DFT results

Within DFT-LDA, the Ca-Pb-Al compound Ca5Pb4Al (P4/mmm, No. 123) (P = 2 GPa) is found to have an average volume per atom of 25.6 Å3/atom. Within SCAN+rVV10, Pb4SnSeTe4 (I4/mmm, No. 139) is found to have an average volume per atom of 32.6 Å3/atom. the Sr-Ca-Ir-Rh compound SrCaIrRh3 (R3m, No. 160) was studied in DFT (PBEsol), where its average volume per atom equals 18.0 Å3/atom. the Pu-In compound PuIn2 (Fd-3m, No. 227) was studied in r2SCAN meta-GGA, where its average volume per atom equals 25.7 Å3/atom. Within DFT (PBEsol), TiFe6Ge4Si2 (P6/mmm, No. 191) (+1.5% [1-100] uniaxial strain) (remark: doubtful) is found to have an average volume per atom of 12.5 Å3/atom. Within HSE06 hybrid DFT, Ti5VRhNi (Pmm2) is found to have an average volume per atom of 14.8 Å3/atom. HgMnBr6 (mercury manganese bromide) (C2/m, No. 12) was studied in rev-vdW-DF2, where its average volume per atom equals 28.2 Å3/atom. Within MACE-MPA-0 (machine-learned potential), the Ta-Ru compound Ta3Ru2 (R-3m, No. 166) is found to have an average volume per atom of 16.8 Å3/atom.